{"formula": "Tl2NiMnO6", "sg": "R3", "xc": "DFT-HSE06", "electronic band gap at the HSE06 level [eV]": 1.80}